Calculated properties

| Compound | Symmetry | Case | Method | Remark | Result |
|---|---|---|---|---|---|
| (001)-oriented orthorhombic VCr2Pt8 surface | Immm | 5.8 Å thick film | PBEsol+SOC | - | work function Φ 5.07 eV |
| tetragonal KNaWO2F4 | P4/nmm | neutral V_O (site 1 of 2), 36-atom host supercell | DFT (PBEsol) | - | largest displacement magnitude among host-lattice atoms 0.922 Å |
| rutile-like CoC4N6 | - | Al_Co, 1/4 substitution | HSE12s | - | total magnetic moment per cell 2 μ_B; largest local spin magnetic moment μ_spin 0.898 μ_B |
| Si7C3Ge4 | P1 | Ga substituting for Si (site 6 of 7), 1 in 14 | PET-OMat-S (machine-learned potential) | - | substitution energy E_sub -0.08 eV |
| tetragonal TaFe2Al | P4/mmm | neutral V_Al, 32-atom host supercell | r2SCAN meta-GGA | - | average outward relaxation of the first-neighbor shell around the defect 0.021 Å; largest displacement magnitude among host-lattice atoms 0.070 Å |
| tetragonal Sr4ZnIn3 | P4/mmm | - | HSE06 hybrid DFT | doubtful: it includes the strain energy of another functional's geometry | enthalpy of formation -0.37 eV per atom |
| Ta2WTe3S3 | Cm | - | SG4 | doubtful: it includes the strain energy of another functional's geometry | enthalpy of formation -0.59 eV per atom |
| Ti2WMoC4 | R3m | - | r2SCAN meta-GGA | - | DOS within ~0.2 eV of EF 0.339 states/eV per atom |